First-principles data

| Crystal | Symmetry | System | Theory | Remark | Result |
|---|---|---|---|---|---|
| B2Ta3 | P4/mbm | Au_Ta defect (12-fold site), 1 in 18 | HSE06 | - | density of states within about 0.4 eV of the Fermi level 0.217 states/eV per atom |
| Nb6Zn7 | R-3m | - | HSE06 | - | density of states within about 0.4 eV of the Fermi level 0.438 states/eV per atom |
| 1T-PtSe2 | P-3m1 | Rh substituting for Pt, 1 in 9 | r2SCAN-L | - | density of states within about 0.4 eV of the Fermi level 0.192 states/eV per atom |
| HfNbO4 | P-42_1m | - | r2SCAN | - | density of states within about 0.4 eV of the Fermi level 0.568 states/eV per atom |
| Al4Cr3 | I4/mmm | - | PBEsol+SOC | - | density of states within about 0.4 eV of the Fermi level 0.548 states/eV per atom; largest spin moment on one atom 1.951 μB; largest orbital moment on one atom, in size 0.006 μB |
| BaAuIn2Ge | I4mm | - | AM05 | - | density of states within about 0.4 eV of the Fermi level 0.360 states/eV per atom |
| CuMg2Sc | C2/m | Cd_Mg defect (12-fold site), 1 in 16 | SOGGA | - | density of states within about 0.4 eV of the Fermi level 0.679 states/eV per atom |
| F6MgV | R-3 | O_F defect, 1 in 24 | SOGGA | doubtful: the cells may differ in a second way, such as a distortion that only some of them made, so their differences needn't come from the stated change | density of states within about 0.4 eV of the Fermi level 0.446 states/eV per atom |
| SnGe3Si10 | R3m | neutral Si vacancy (site 4 of 10), 42-atom cell | PBEsol | - | density of states within about 0.4 eV of the Fermi level 0.162 states/eV per atom |
| Ca2Ga4IrPd3 | C222 | Sn_Ga defect (site 1 of 3), 1 in 12 | r2SCAN+SOC | - | density of states within about 0.4 eV of the Fermi level 0.413 states/eV per atom |
| Au2BiIn | P-6m2 | - | HSE06 | - | density of states within about 0.4 eV of the Fermi level 0.318 states/eV per atom |
| AsSc2Te | R-3m | Cl_Te defect, 1 in 7 | r2SCAN+SOC | - | density of states within about 0.4 eV of the Fermi level 0.473 states/eV per atom |
| La2PtPd5 | Pbam | Zn substituting for Pt, 1 in 4 | HSE06 | - | density of states within about 0.4 eV of the Fermi level 0.187 states/eV per atom |
| Au4BiIn2Sb | I4/mmm | Au_Sb⁰ defect, 32-atom cell | r2SCAN-L | - | density of states within about 0.4 eV of the Fermi level 0.415 states/eV per atom |
| CaCo2GeSi | I4mm | - | PBEsol | - | density of states within about 0.4 eV of the Fermi level 0.520 states/eV per atom; shear modulus (Hill average) 77.16 GPa; Young's modulus (Hill average) 189.5 GPa; elastic constant C11 219.1 GPa; elastic constant C12 78.29 GPa; elastic constant C13 70.93 GPa |
| Hf3MgN | Cmcm | As_N defect, 25% As | r2SCAN | - | density of states within about 0.4 eV of the Fermi level 0.514 states/eV per atom |
| BCo4U | P6/mmm | Lu_U defect (18-fold site), 1 in 6 | r2SCAN | doubtful | density of states within about 0.4 eV of the Fermi level 0.928 states/eV per atom; spin polarisation near the Fermi level -58.17 %; net spin moment of the cell 10.87 μB; largest spin moment on one atom 2.244 μB |
| Ag6BaSr2 | P6/mmm | Ba_Sr⁰ defect, 27-atom cell | PBEsol | - | density of states within about 0.4 eV of the Fermi level 0.395 states/eV per atom |
| Al2CuY | C2/m | O_i⁰ defect, 36-atom cell | HSE06 | - | density of states within about 0.4 eV of the Fermi level 0.377 states/eV per atom |
| Au2CuNi3Sn2 | Pm | - | r2SCAN | - | density of states within about 0.4 eV of the Fermi level 0.525 states/eV per atom |
| Zr2Nb3Fe | R-3m | - | mBEEF | - | density of states within about 0.4 eV of the Fermi level 0.906 states/eV per atom |
| Hf2NbS3Te3 | P3m1 | Hf_i⁰ defect, 36-atom cell | HSE12 | - | density of states within about 0.4 eV of the Fermi level 0.196 states/eV per atom |
| Se10Sn2Ti2Zr | C2/m | - | LDA | - | density of states within about 0.4 eV of the Fermi level 0.279 states/eV per atom |
| Al2La3Mg | P-3m1 | Zr_La defect (next to 4 Al and 4 Mg), 1 in 18 | HSE06 | - | density of states within about 0.4 eV of the Fermi level 0.518 states/eV per atom |
| GaLa2NY | P4/mmm | V_N⁰ defect, 30-atom cell | r2SCAN+SOC | - | density of states within about 0.4 eV of the Fermi level 0.612 states/eV per atom |
| Ba2As | Pnma | neutral Ba vacancy (9-fold site), 24-atom cell | LDA | - | density of states within about 0.4 eV of the Fermi level 0.804 states/eV per atom |
| Hf4N3Si | P6_3/mmc | C_i⁰ defect, 48-atom cell | v2-sregTM | - | density of states within about 0.4 eV of the Fermi level 0.309 states/eV per atom |
| Hf2MoPt | Fm-3m | Zn_Pt defect, 1 in 8 | vdW-DF3-opt1 | - | density of states within about 0.4 eV of the Fermi level 0.455 states/eV per atom |
| TiCuAl6 | Cmmm | neutral C interstitial, 32-atom cell | LDA | - | density of states within about 0.4 eV of the Fermi level 0.423 states/eV per atom |
| Co12P7Y2 | P-6 | As_P defect (site 1 of 3), 1 in 14 | r2SCAN+rVV10 | doubtful: the cells may differ in a second way, such as a distortion that only some of them made, so their differences needn't come from the stated change | density of states within about 0.4 eV of the Fermi level 0.464 states/eV per atom; spin polarisation near the Fermi level 12.62 %; net spin moment of the cell 12.41 μB; largest spin moment on one atom 1.245 μB |
| NbS2 (niobium disulfide) | P-6m2 | - | LDA | - | density of states within about 0.4 eV of the Fermi level 0.694 states/eV per atom |
| Al2CoIr2NiZr2 | P-4m2 | Ag_Ni defect, 1 in 4 | optB88-vdW | - | density of states within about 0.4 eV of the Fermi level 0.578 states/eV per atom; spin polarisation near the Fermi level 9.48 %; largest spin moment on one atom 1.049 μB |